compound; case; method; remark; log10 k_fwd (s⁻¹) at 200 °C; log10 k_fwd (s⁻¹) at 300 °C; log10 k_fwd (s⁻¹) at 400 °C; 300 °C reverse rate constant per site at unit coverages, log10(k/s⁻¹)
decomposition of surface-bound CH₃C(CH)OH to surface-bound CH₃C(CH)O and hydrogen adatom on Ir(100); -; harmonic transition-state theory on RPBE//rev-vdW-DF2; -; 10.4; 10.9; 11.3; 3.9
N₂H₄* → 2 NH₂* on NH-precovered Rh(211) (9.4 NH/nm²); A = 1.07 nm²; harmonic transition-state theory on optB88-vdW//rev-vdW-DF2; "the same calculation in rev-vdW-DF2 missed its lab check on clean surfaces' barriers; the barrier may be too high, as the path starts above the reactants' lowest state; the layer rearranges into a higher form than its reference, and a lower one may exist"; 3.8; 5.3; 6.4; -6.0